Simulation summary

crystal & space group & system & theory & result \\
\hline
Sc2FeAlO6 & C2/m & - & PBEsol & ΔHf -2.54 eV/atom \\
ordered ZnTe0.5S0.25Se0.25 & C2 & Amm2 site ordering & PBEsol & V/N 24.1 Å^3/atom \\